According to r²SCAN with half a core hole, an O atom (neighbours Ga at 1.77 Å (which has 4 O), Zn at 1.94 Å (4 O), Zn at 1.96 Å (3 O)) in low-density amorphous InGaZnO4 (4.75 g/cm³) (sample 7, generated by quenching, no defect introduced, smeared by 1 eV, energy axis anchored to the peak position measured for ZnO) (remark: such values missed their lab check; a learned potential made the glass) has an onset of the O K-edge absorption (where the cross-section reaches 0.25 Mb) of 532.13 eV, a centroid of the O K-edge absorption (over 528 to 548 eV) of 538.94 eV, a peak energy of the O K-edge absorption (1st of 3 peaks) of 534.3 eV, a peak energy of the O K-edge absorption (2nd of 3 peaks) of 537.1 eV and a peak energy of the O K-edge absorption (3rd of 3 peaks) of 538.8 eV.
At the r²SCAN with a full core hole level, an O atom (neighbours Ga at 1.84 Å (which has 4 O), Ga at 1.97 Å (4 O), In at 2.20 Å (5 O), In at 2.29 Å (6 O)) in amorphous indium gallium zinc oxide with an atomic ratio of In:Ga:Zn = 2:3:1 (sample 6, generated by quenching, no defect introduced, smeared by 1 eV, energy axis anchored to the peak position measured for ZnO) (remark: such values missed their lab check; a learned potential made the glass) shows an onset of the O K-edge absorption (where the cross-section reaches 0.25 Mb) of 532.77 eV, a centroid of the O K-edge absorption (over 528 to 548 eV) of 538.53 eV, a peak energy of the O K-edge absorption (1st of 3 peaks) of 534.3 eV, a peak energy of the O K-edge absorption (2nd of 3 peaks) of 537.0 eV and a peak energy of the O K-edge absorption (3rd of 3 peaks) of 542.9 eV.
According to r²SCAN with half a core hole, an O atom (neighbours Ga at 1.83 Å (which has 4 O), Ga at 1.99 Å (5 O), Zn at 2.05 Å (4 O), Zn at 2.43 Å (5 O)) in gallium zinc oxide (amorphous, 1 Ga per 2 Zn) (sample 6, generated by quenching, no defect introduced, smeared by 1 eV, energy axis anchored to the peak position measured for ZnO) (remark: such values missed their lab check; a learned potential made the glass) has an onset of the O K-edge absorption (where the cross-section reaches 0.25 Mb) of 532.14 eV, a centroid of the O K-edge absorption (over 528 to 548 eV) of 539.02 eV, a peak energy of the O K-edge absorption (1st of 2 peaks) of 536.6 eV and a peak energy of the O K-edge absorption (2nd of 2 peaks) of 542.1 eV.
According to r²SCAN with half a core hole, an O atom (neighbours Ga at 1.83 Å (which has 4 O), Ga at 1.90 Å (5 O), Zn at 2.20 Å (5 O)) in amorphous indium gallium zinc oxide with an atomic ratio of In:Ga:Zn = 1:4:1 (1 eV broadening applied, energies calibrated with the experimental ZnO peak, for defect-free quenched realization 4 after reorganising to a lower-energy structure) (remark: such values missed their lab check; a learned potential made the glass) has an onset of the O K-edge absorption (where the cross-section reaches 0.25 Mb) of 532.30 eV, a centroid of the O K-edge absorption (over 528 to 548 eV) of 538.81 eV, a peak energy of the O K-edge absorption (1st of 2 peaks) of 535.1 eV and a peak energy of the O K-edge absorption (2nd of 2 peaks) of 539.9 eV.